Q: What does PET-OMAD-S (machine-learned potential) give for Mg5Y (space group Cmmm) (+3.6% shear strain between [001] and [100]) (remark: without LO-TO splitting)?
A: The top zone-centre optical mode is 235 cm⁻¹.

Task: estimate the r²SCAN result for Ta4NbW (space group C2/m) (+1.6% biaxial strain in the (010) plane, other dimensions held) (remark: without LO-TO splitting).
Answer: top zone-centre optical mode 198 cm⁻¹